{"compound": "Fe1 O2 Tl1", "space_group": "No. 4", "method": "r2SCAN+rVV10", "bulk modulus B [GPa]": 34}
{"compound": "F1 La1", "space_group": "No. 139", "method": "r2SCAN meta-GGA", "heat of formation [eV/atom]": -2.8}
{"compound": "Mg3SeS2", "space_group": "Cc", "method": "diffusion Monte Carlo on cohesion (with LDA's fixed nodes)", "DMC atomization energy per atom [eV/atom]": 3.81}
{"compound": "Cd3 Cu1 O14 Os4", "space_group": "No. 5", "method": "r2SCAN+U", "heat of formation [eV/atom]": -1.2}
{"compound": "Bi1 O6 Tc1 V1", "space_group": "No. 1", "method": "HSE06 hybrid DFT", "calculated energy gap [eV]": 2.2}
{"compound": "C1 Mn7", "space_group": "No. 12", "method": "r2SCAN meta-GGA", "density [g/cm^3]": 6.18, "energy above the convex hull of competing phases [meV per atom]": 25, "cohesive energy (E_coh) [eV/atom]": 3.80, "DOS at EF [per eV per atom]": 0.51}
{"compound": "Mn3 Na4 O7 Si1", "space_group": "No. 143", "method": "r2SCAN+U", "density [g/cm^3]": 3.00, "energy above the convex hull of competing phases [meV per atom]": 222}
{"compound": "Cr1 F7 Sn1", "space_group": "No. 20", "method": "r2SCAN+U+rVV10", "V/N [A^3/atom]": 12}